Calculated properties

Compound, System, Method, d_min(Mg) at the lowest-energy domain-wall site [angstrom], net Bader charge of Mg at its preferred position at the wall [e], Minimum bond length at Mg in the domain where the defect is lowest in energy [angstrom], Bader charge on Mg in the energetically favored domain [e]
Mg substituting for Al at the 180° domain wall on (101̄0) in wurtzite AlN, "defect of charge -1 at the zigzag IDB*, one per 94 Å² of wall, crystal biaxially strained by +4% in the basal plane", r²SCAN+rVV10, 2.06, 1.70, 2.07, 1.70